r2SCAN+rVV10 run on α-cristobalite SiO2(101) surface with 4.9 single silanol groups per nm², surface O atom (bonded to Si, and to V of the adsorbate; 0.3 Å below the adsorbate-free surface's top heavy atom) beside the adsorbed product of the step O-VCl3* + NH3 → O-VCl2(NH2)* + HCl (earlier: VCl4 binds at O-H and loses Cl as HCl), surface concentration Γ = 0.61 nm⁻² (remark: the product may have lower forms) finished: bond length O-Si = 1.63 Å, bond length O-V (to the adsorbate) = 1.76 Å